formula  case  method  remark  0 K thermochemical threshold energy [eV]
H⁻ formation from gaseous PH2Br by electron-induced ion-pair dissociation, leaving PHBr⁺  -  B2GP-PLYP-D3(BJ)//ωB97X-D3(BJ)  not checked against measurements  11.56
dissociative electron ionisation of an isolated SbF2 molecule into SbF⁺, atomic fluorine and 2 outgoing electrons  -  ωB97M-V//ωB97X-D3(BJ)  not checked against measurements  13.07
O⁺ fragment ion production via e⁻ + HfOF → HfF + O⁺ + 2e⁻ in the gas phase  -  CCSD(T)//ωB97X-D3(BJ)  not checked against measurements  20.71
the gas-phase ion-pair formation e⁻ + AlH(NMe3) → Al(NMe3)⁺ + H⁻ + e⁻  -  B2GP-PLYP-D3(BJ)//ωB97X-D3(BJ)  not checked against measurements  7.06
CF2CFCF2 + F⁻ channel of DEA to gaseous C3F6  parent molecule: hexafluoropropene  r2SCAN-D4//ωB97X-D3(BJ)  not checked against measurements  1.53
gas-phase EI fragmentation CHF=CH + e⁻ → [CHFC]⁺ + H + 2e⁻  parent molecule: 2-fluorovinyl radical  ωB97M-V//ωB97X-D3(BJ)  not checked against measurements  14.89
dissociative electron ionisation of an isolated Mo(CO)4(OH2) molecule into Mo(CO)3(OH2)⁺, neutral CO and 2 outgoing electrons  -  ωB97M-V//ωB97X-D3(BJ)  not checked against measurements; far from the other functionals  8.45
gas-phase dissociative ionization e⁻ + GeMe3(SiMe3) → GeMe3⁺ + SiMe3 + 2 e⁻  -  B2GP-PLYP-D3(BJ)//ωB97X-D3(BJ)  not checked against measurements  9.53
gas-phase dissociative electron attachment e⁻ + MoO2Me → Mo(O)Me⁻ + O  -  CCSD(T)//ωB97X-D3(BJ)  not checked against measurements; some of this molecule's thresholds have a large triples correction; a ground state's spin is unsure  5.49
gas-phase dissociative ionization e⁻ + SiEt2Cl → SiEtCl + C2H5⁺ + 2 e⁻  -  CCSD(T)//ωB97X-D3(BJ)  not checked against measurements  10.31
gas-phase dissociative ionization e⁻ + HfCpH → HfH + Cp⁺ + 2 e⁻  -  CCSD(T)//ωB97X-D3(BJ)  not checked against measurements; a ground state's spin is unsure; a structure keeps a stray imaginary mode  12.90
the gas-phase dissociative electron attachment e⁻ + ZrMeCl → ZrMe⁻ + Cl  -  B2GP-PLYP-D3(BJ)//ωB97X-D3(BJ)  not checked against measurements; a ground state's spin is unsure; spin-contaminated  4.65
dissociative electron ionisation of an isolated MoO2I2 molecule into MoO2I⁺, atomic iodine and 2 outgoing electrons  -  B2GP-PLYP-D3(BJ)//ωB97X-D3(BJ)  not checked against measurements  11.86
the gas-phase ion-pair formation e⁻ + c-C3F6O → C2F3O⁺ (SMILES F[C]1OC1(F)F) (rearranged) + CF3⁻ + e⁻  parent molecule: hexafluoropropylene oxide  PBE0-D3(BJ)//ωB97X-D3(BJ)  not checked against measurements  10.53
the gas-phase dissociative ionization e⁻ + Ru(CO)3(PMe3) → Ru(CO)2(PMe3) + CO⁺ + 2 e⁻  -  r2SCAN-D4//ωB97X-D3(BJ)  not checked against measurements  16.00
the gas-phase dissociative ionization e⁻ + SnCl3(SMe) → SnCl3 + SMe⁺ + 2 e⁻  -  B2GP-PLYP-D3(BJ)//ωB97X-D3(BJ)  not checked against measurements  11.88
the gas-phase ion-pair formation e⁻ + SiEtF2 → SiF2⁻ + C2H5⁺ + e⁻  -  r2SCAN-D4//ωB97X-D3(BJ)  not checked against measurements  9.53
gas-phase dissociative electron attachment e⁻ + AsH2(OSiMe3) → AsH(OSiMe3) + H⁻  -  CCSD(T)//ωB97X-D3(BJ)  not checked against measurements  2.21
dissociative electron attachment to gas-phase SiF2Br2 yielding SiFBr2⁻ + F  -  CCSD(T)//ωB97X-D3(BJ)  not checked against measurements  3.71
gas-phase dissociative ionization e⁻ + IrCp(CO)(OH2) → IrCp(OH2)⁺ + CO + 2 e⁻  -  B2GP-PLYP-D3(BJ)//ωB97X-D3(BJ)  not checked against measurements  8.75
the gas-phase dissociative ionization e⁻ + OsBr4 → OsBr3 + Br⁺ + 2 e⁻  -  B2GP-PLYP-D3(BJ)//ωB97X-D3(BJ)  not checked against measurements; a ground state's spin is unsure  14.49
gas-phase dissociative ionization e⁻ + Mo(PhEt)(CO) → Mo(CO) + PhEt⁺ + 2 e⁻  PhEt: ethylbenzene  B2GP-PLYP-D3(BJ)//ωB97X-D3(BJ)  not checked against measurements; the double hybrid and the other functionals disagree  12.06
dissociative electron capture by gaseous Mo(C2H4)(CO) to form the Mo(C2H4)⁻ anion and neutral CO  -  PBE0-D3(BJ)//ωB97X-D3(BJ)  not checked against measurements; a ground state's spin is unsure  0.95
gas-phase DEA pathway from Co(CO)3(NO) to the fragment anion NO⁻ and its neutral counterpart Co(CO)3  -  ωB97M-V//ωB97X-D3(BJ)  not checked against measurements; spin-contaminated  1.47
the gas-phase dissociative ionization e⁻ + CoCl2Br → CoClBr⁺ + Cl + 2 e⁻  -  CCSD(T)//ωB97X-D3(BJ)  not checked against measurements; some of this molecule's thresholds have a large triples correction  12.39
gas-phase dissociative electron attachment e⁻ + SiMe2(NHMe) → SiMe2⁻ + NHMe  -  B2GP-PLYP-D3(BJ)//ωB97X-D3(BJ)  not checked against measurements  2.79
gas-phase dissociative electron attachment e⁻ + Si(OH)(OMe)3 → Si(OMe)3⁻ + OH  -  PBE0-D3(BJ)//ωB97X-D3(BJ)  not checked against measurements  4.34
O⁻ formation from gaseous IrO2 by electron-induced ion-pair dissociation, leaving IrO⁺  -  ωB97M-V//ωB97X-D3(BJ)  not checked against measurements; unsure, as CCSD(T) disagrees; includes a large, rough spin-orbit shift  13.12
the gas-phase dissociative ionization e⁻ + NiOI → NiO⁺ + I + 2 e⁻  -  CCSD(T)//ωB97X-D3(BJ)  not checked against measurements  11.26
gas-phase ion-pair formation e⁻ + HfCp(NH2) → HfCp⁺ + NH2⁻ + e⁻  -  ωB97M-V//ωB97X-D3(BJ)  not checked against measurements; spin-contaminated; a ground state's spin is unsure  9.82
SnS + S⁻ channel of DEA to gaseous SnS2  -  PBE0-D3(BJ)//ωB97X-D3(BJ)  not checked against measurements  0.38
gas-phase ion-pair formation e⁻ + GaH3(NHMe2) → GaH2(NHMe2)⁺ + H⁻ + e⁻  -  B2GP-PLYP-D3(BJ)//ωB97X-D3(BJ)  not checked against measurements  8.29